First-principles data

When monoclinic YAu$_4$Zn (C2/m, no. 12) is calculated with r2SCAN, the width of the energy range where the principal components of Re ε differ in sign is 0.00 eV and the absorptive part ε$_2$ of the interband dielectric function averaged from 800 to 2500 nm is 49.